Simulation summary

Calculations on orthorhombic Ti₂MoHfN₄ (Pmmm, No. 47) with PBEsol yield an elastic Debye temperature of 637.5 K.
Calculations on tetragonal Al₂RuCa (P4/mmm, No. 123) with PBEsol yield an elastic Debye temperature of 477.8 K.
With PET-OMat-S (machine-learned potential), we obtain for tetragonal InNi₂Mg (P4/mmm, No. 123) an elastic Debye temperature of 308.8 K.
Calculations on orthorhombic CuTi₅ (Cmmm, No. 65) with PBEsol yield an elastic Debye temperature of 345.9 K.
Calculations on rhombohedral PbCs₂Se₂O₈ (R3̄m, No. 166) with PBEsol yield an elastic Debye temperature of 202.3 K.
Calculations on LuBiV2O8 (I-4m2) with PET-OMAD-S (machine-learned potential) yield an elastic Debye temperature of 371.4 K.
Calculations on orthorhombic In₂Rb (Imma, No. 74) with PBEsol yield an elastic Debye temperature of 149.4 K.
Calculations on monoclinic GaAgSTe (Cc, No. 9) with PET-MAD-S 1.6 (machine-learned potential) yield an elastic Debye temperature of 198.6 K.
With PBEsol, we obtain for rhombohedral SnSc₂P (R3̄m, No. 166) an elastic Debye temperature of 363.1 K.
Calculations on Cu2SnS3 (Cmc21) with MACE-MPA-0 (machine-learned potential) yield an elastic Debye temperature of 274.1 K. In experiments on Cu2SnS3 (phase not stated), the Debye temperature is 214 K.
With PBEsol, we obtain for tetragonal NiIrW₂ (P4/mmm, No. 123) an elastic Debye temperature of 398.1 K.
Calculations on Ta2TiMoP4 (Pmm2) with PBEsol yield an elastic Debye temperature of 508.4 K.
Calculations on trigonal SnCoCuAu (P3m1, No. 156) with HSEsol yield an elastic Debye temperature of 188.0 K.
With PBEsol, we obtain for Ca2PbS3 (P-3m1) an elastic Debye temperature of 331.1 K.
With PBEsol, we obtain for Ac4N2Te3 (C2/m) an elastic Debye temperature of 179.5 K and a hole mass (harmonic mean over directions) of 1.173 m_e.
Calculations on Pt3IrSi2 (P-4m2) with HSE06 yield an elastic Debye temperature of 345.3 K.